Calculated properties

| Formula | Functional | Remark | Result |
|---|---|---|---|
| manganese diffusion along the Σ5 (310)[001] symmetric tilt grain boundary in fcc copper | DFT (r2SCAN) | this method missed its lab check | energy of the substitutional Mn above the most stable state of Mn there 0.00 eV; energy of the pair of substitutional Mn and a vacancy on Cu sites above the most stable state of Mn there 0.70 eV; energy of the Mn interstitial or interstitialcy above the most stable state of Mn there 0.28 eV |
| manganese diffusion along the Σ5 (210)[001] symmetric tilt grain boundary in fcc rhodium | RPBE | the same calculation in r2SCAN missed its lab check | energy of the substitutional Mn above the most stable state of Mn there 0.00 eV; energy of the pair of substitutional Mn and a vacancy on Rh sites above the most stable state of Mn there 0.93 eV; energy of the Mn interstitial or interstitialcy above the most stable state of Mn there 0.64 eV |